DFT results

Calculations on the (111) surface of HfTaCo2 [Fm-3m] with r2SCAN yield a work function of 3.1 eV.
Calculations on MnFeRu2 [Ama2] (double counting: fixed, bands: pbesol, kelvin: 600) with PBEsol+DMFT at 600 K with a fixed double counting yield a magnetic ions' share of the states at the poorer edge of the gap by DMFT, taken as 0 if there is no gap or a wide band sets it of 0.00 %.